Computed values

crystal; case; method; remark; Hirshfeld moment of Ag [μB]; net spin moment [μB]
one Ag atom on defect-free freestanding single-layer 1T-PtS₂; where it lands; r²SCAN+rVV10; the spin state depends on the k-mesh; 0.14; 1
one Ag atom on free-standing monolayer 1T-HfS2 with one S vacancy in the upper face; at the transition state for passing through; r²SCAN+rVV10; the spin state depends on the k-mesh; 0.07; 1
one Ag atom on free-standing monolayer 1T-SnS2 with two S vacancies, one in each face and as close as they can be; where it lands; r²SCAN+rVV10; -; 0.06; 1